{"formula": "TiP-type HfAs", "xc": "r2SCAN, with independent particles", "193 nm k value of the film": 2.30, "film refractive index at 193 nm": 2.07, "absorber thickness for OD = 3 at λ = 193 nm [nm]": 46}
{"formula": "Pd6Si", "sg": "Cmcm", "case": "(113) surface", "xc": "r²SCAN", "E_surf [J m-2]": 1.51}
{"formula": "CaLa2Bi2", "sg": "P4/mbm", "xc": "r²SCAN", "remark": "only rough, in a semimetal", "plasma frequency anisotropy ω_p,mid/ω_p,max along the principal axes": 1}
{"formula": "rhombohedral Sc2SbS", "sg": "#166", "xc": "r2SCAN, intrinsic part, bands filled at 300 K", "spin Hall conductivity (r2SCAN) [ħ/e S/cm]": -37, "σ_SH (r2SCAN, spin ∥ spin current) [ħ/e S/cm]": 20}
{"formula": "monoclinic Ca3Ga2O6", "sg": "#4", "xc": "HSE", "ΔH_f [eV atom⁻¹]": -2.49}
{"formula": "Sr2Ti3O8", "sg": "C2/m", "xc": "HSEsol", "calculated energy band gap [eV]": 4.56}
{"formula": "orthorhombic BiMn2O5", "sg": "#55", "xc": "r²SCAN", "net spin moment [μB/atom]": 0.00}
{"formula": "tetragonal AgPd3S4", "sg": "#84", "case": "(101) surface", "xc": "r2SCAN+rVV10", "work function Φ [eV]": 5.50}